Calculated properties

CdGeN2 (I-42d)
functional: DFT-r2SCAN
gap slope with pressure: 30.0 meV/GPa
theoretical gap slope with log volume: -4.87 eV
theoretical least direct gap slope with log volume: -4.87 eV
hydrostatic bulk modulus: 162 GPa

CePb2NaTe4 (P2/m)
functional: r²SCAN+rVV10
magnetisation: 0.043 T